crystal	space group	system	functional	remark	result
1T-hafnium disulphide	-	+3% equibiaxial strain in (0001)	PBE+D3(BJ)	-	ΔE vs. the undeformed cell 18.98 meV atom⁻¹; average in-plane normal stress (+ tensile, − compressive) 4.581 GPa
cubic cobalt diselenide	#205	under uniaxial strain of -1% in the [111] direction	PET-MAD-S 1.6 (machine-learned potential)	-	ΔE vs. the undeformed cell 0.692 meV atom⁻¹; longitudinal stress in uniaxial tension (+) or compression (−) -1.367 GPa
CuZr₃	#221	under uniaxial strain of -0.5% in the [111] direction	MEAM (force field)	-	ΔE vs. the undeformed cell 0.224 meV atom⁻¹; longitudinal stress in uniaxial tension (+) or compression (−) -0.711 GPa
AlAsGaSb	#160	+1% equibiaxial strain in (0001)	PET-MAD-S 1.6+D3(BJ) (machine-learned potential)	-	ΔE vs. the undeformed cell 2.054 meV atom⁻¹; average in-plane normal stress (+ tensile, − compressive) 1.288 GPa
C₅Si₃Ti₂	#156	under uniaxial strain of +1.6% in the [11̄00] direction	GGA-PBE	-	ΔE vs. the undeformed cell 2.787 meV atom⁻¹; longitudinal stress in uniaxial tension (+) or compression (−) 4.956 GPa
Al₂Ga₂GeO₈	#8	+0.8% equibiaxial strain in (001)	SevenNet-l3i5 (machine-learned potential)	-	ΔE vs. the undeformed cell 1.399 meV atom⁻¹; average in-plane normal stress (+ tensile, − compressive) 2.595 GPa
ordered InSe₀.₅S₀.₅	#187	-0.75% equibiaxial strain in (0001)	PBE+D3(BJ)	-	ΔE vs. the undeformed cell 0.871 meV atom⁻¹; average in-plane normal stress (+ tensile, − compressive) -0.634 GPa
wurtzite cuprous chloride	#186	under uniaxial strain of -2% in the [11̄00] direction	PW91	-	ΔE vs. the undeformed cell 0.781 meV atom⁻¹; longitudinal stress in uniaxial tension (+) or compression (−) -0.589 GPa
B4 magnesia	-	-2% equibiaxial strain in (101̄0)	PET-OMAD-S (machine-learned potential)	-	ΔE vs. the undeformed cell 4.117 meV atom⁻¹; average in-plane normal stress (+ tensile, − compressive) -2.735 GPa
Rb₄S₄Se	#215	shear strain of +4.5% between the [110] and [001] directions	GGA-PBE	-	ΔE vs. the undeformed cell 1.116 meV atom⁻¹; shearing stress (τ) 0.222 GPa
Bi₃SbY₄	#221	shear strain of +3% between the [110] and [001] directions	MACE-MPA-0 (machine-learned potential)	-	ΔE vs. the undeformed cell 1.928 meV atom⁻¹; shearing stress (τ) 0.651 GPa
SiO2	P6222	-3% biaxial strain in the (10-10) plane	GGA-PBE	doubtful	ΔE vs. the undeformed cell 17.18 meV atom⁻¹
sinoite (disilicon dinitride oxide)	-	-0.8% equibiaxial strain in (001)	PET-MAD-S 1.6 (machine-learned potential)	-	ΔE vs. the undeformed cell 1.567 meV atom⁻¹; average in-plane normal stress (+ tensile, − compressive) -2.580 GPa
cubic K2SnBr6	Fm-3m	+1.6% biaxial strain in the (001) plane	GGA-PBEsol	-	ΔE vs. the undeformed cell 0.734 meV atom⁻¹; average in-plane normal stress (+ tensile, − compressive) 0.252 GPa
AsFeO₃	#160	shear strain of +6.75% between the [11̄00] and [0001] directions	CHGNet 0.3.0 (machine-learned potential)	-	ΔE vs. the undeformed cell 2.100 meV atom⁻¹; shearing stress (τ) 0.629 GPa
2H-aluminum nitride	-	+1.6% (101̄0) biaxial strain, out-of-plane dimension fixed	GGA-PBEsol	-	ΔE vs. the undeformed cell 7.548 meV atom⁻¹; average in-plane normal stress (+ tensile, − compressive) 7.181 GPa